Calculated properties

Q: What does PBEsol+SOC give for TaCoNiAl (space group R-3m) (2 + 2 superlattice)?
A: The magnetic moment is 0.12 Bohr magnetons per atom.